DFT results

At the rSCAN level, a two-dimensional structure of SiS2 (silicon disulfide) (P4_2/nmc) (2L) (remark: doubtful) shows a harmonic mean of the directional hole effective masses of 0.627 mₑ.
At the PBE+D3(BJ) level, a two-dimensional structure of InAlS3 (Cm) (2L) shows a harmonic mean of the directional hole effective masses of 0.517 mₑ.
At the r²SCAN level, Si2GeO6 (C222) (remark: doubtful) shows a harmonic mean of the directional hole effective masses of 2.997 mₑ.
At the LDA level, ZrSi2GeO8 (P2/m) shows a harmonic mean of the directional hole effective masses of 1.563 mₑ.
According to LDA, PbGeBr2I2 (P2/m) (remark: doubtful) has a harmonic mean of the directional hole effective masses of 0.524 mₑ.
According to mBJ, HfGeSi4N8 (Pm) (remark: doubtful) has a harmonic mean of the directional hole effective masses of 1.931 mₑ.
At the PBEsol level, Sc3In2GaN6 (C2/m) (remark: doubtful) shows a harmonic mean of the directional hole effective masses of 0.164 mₑ.
At the rev-vdW-DF2 level, SnPb3O4 (I4mm) shows a harmonic mean of the directional hole effective masses of 2.899 mₑ.
At the PBE level, ordered Mo0.25W0.75O3 (Im-3m) (remark: doubtful) shows a harmonic mean of the directional hole effective masses of 1.917 mₑ.
According to RPBE, In4Te2SeS (Pm) has a harmonic mean of the directional hole effective masses of 0.161 mₑ.
According to PBE, CdZnSe2 (P3m1) has a harmonic mean of the directional hole effective masses of 0.198 mₑ.
At the rev-vdW-DF2 level, a two-dimensional structure of SnO (stannous oxide) (Pmn2_1) (3L) shows a harmonic mean of the directional hole effective masses of 2.292 mₑ.